Compound, Symmetry, Case, Theory, Calculated VBM–CBM gap [eV]
CdS2Zn, R3m, "(11-20)-oriented surface, film thickness 8.0 Å", HSE03, 2.80